Simulation summary

Q: What does PBEsol give for Fe4Pt4Ni [I4/mmm] (at 4 GPa)?
A: The volume is 12.9 Å^3/atom.

Task: estimate the EAM (force field) result for Ni5Mo [Cmmm] (remark: without LO-TO splitting).
Answer: maximum zone-center phonon frequency (no LO-TO splitting) 310 cm^-1